3C-silicon carbide, point defect Mgᵢ; DFT (r2SCAN); Bader charge of the Mg atom in charge state +2 1.63 e
reaction intermediate of B(CH₃)₃ + Zn(C₂H₅)₂ → B(CH₂CH₃)(CH₃)₂ + Zn(C₂H₅)(CH₃) (ligand exchange, gas phase), singlet, with both the old and the new bonds; PW6B95-D3(BJ)//ωB97X-D3(BJ) (remark: not checked against measurements); enthalpy relative to the separated reactants at 298 K -2.2 kJ/mol